First-principles data

layered hexagonal (held flat) AlN with Si on 6.25% of the cation sites and compensating vacancies on 2.08% of the cation sites (clamped to the wurtzite phase's (0001) plane at -3% biaxial strain, one quasi-random Al44Si3N48 cell) was studied in r2SCAN+rVV10, where its mean atomic charge of Al from Bader analysis equals 2.52 e, its mean atomic charge of Si from Bader analysis equals 3.21 e and its mean atomic charge of N from Bader analysis equals -2.51 e.
Within r2SCAN+rVV10, zinc blende AlN with Be on 8.33% of the cation sites and Si on 8.33% of the cation sites (stress-free, one quasi-random Al40Be4Si4N48 cell) is found to have a mean atomic charge of Al from Bader analysis of 2.49 e, a mean atomic charge of Si from Bader analysis of 3.14 e, a mean atomic charge of Be from Bader analysis of 1.73 e and a mean atomic charge of N from Bader analysis of -2.48 e.
zinc blende AlN with Be on 25% of the cation sites and Ge on 25% of the cation sites (stress-free, one quasi-random Al24Be12Ge12N48 cell) was studied in r2SCAN+rVV10, where its mean atomic charge of Al from Bader analysis equals 2.49 e, its mean atomic charge of Ge from Bader analysis equals 2.05 e, its mean atomic charge of Be from Bader analysis equals 1.73 e and its mean atomic charge of N from Bader analysis equals -2.19 e.